First-principles data

| Compound | Space group | System | Functional | Remark | CBM effective mass [m0] |
|---|---|---|---|---|---|
| C$_2$Cl$_4$N$_3$P | Cmcm, #63 | at 1 GPa | rVV10 | doubtful | 3.04 |